Simulation summary

SbS [C2/c] by r²SCAN+rVV10 => volume 29.1 Å³ per atom